HfTiGe$_2$O$_8$ (I-4), at 4 GPa
functional: PBEsol+DMFT
highest long-lived on-site d-electron moment in the paramagnetic (PM) phase: 0.028 μB
largest instantaneous d-electron local moment: 1.151 μB

YHf$_2$Rh$_3$ (P4/mmm)
functional: DFT-LDA
E$_{form}$: -0.86 eV atom⁻¹

GeH$_3$Cl (Cmc2$_1$), at 1.5 GPa
functional: mBEEF
calculated bandgap energy: 5.44 eV

BaSrFe$_2$S$_6$ (Fm-3m)
functional: GGA-PBEsol
C$_{44}$: 23.16 GPa
maximum local spin moment: 2.620 μB
Voigt-Reuss-Hill Poisson ratio ν$_{VRH}$: 0.350
speed of sound (longitudinal, polycrystalline): 4.861 km/s
isotropic aggregate V$_S$: 2.332 km/s
Debye temperature derived from elastic moduli: 290.2 K

Ti3Ta2NbW3Al3 (Imm2)
functional: LAK
calculated bandgap energy: 0.00 eV

GeSe$_2$ (R-3m), on the lattice of PtSe2
functional: r2SCAN+rVV10
remark: without LO-TO splitting
highest phonon wavenumber at q = 0 (without LO–TO splitting): 278 1/cm

scheelite-type BaMoO$_4$
functional: GGA-PBEsol
E$_{form}$: -2.60 eV atom⁻¹
expt.: formation enthalpy -370 kcal/mol (298 K)

RbScS2 (P63/mmc), on the lattice of CsScS2
functional: r2SCANh
calculated bandgap energy: 2.81 eV

V$_4$C$_2$SSe (P-6m2)
functional: HSE
bulk modulus: 206 GPa

KCo2P2 (I4/mmm)
functional: GGA-PBEsol
remark: without LO-TO splitting
highest phonon wavenumber at q = 0 (without LO–TO splitting): 404 1/cm

ordered Si$_{0.5}$Sn$_{0.5}$ (P6$_3$mc), +2% biaxial strain in the (0001) plane
functional: LAK
calculated smallest direct gap: 0.600 eV

HfSb2 (I4/mmm)
functional: r²SCAN
lattice parameter a: 3.791 angstrom
lattice constant c: 9.501 angstrom
calculated density: 10.27 g/cc
mean distance to the closest neighbouring atom: 3.040 angstrom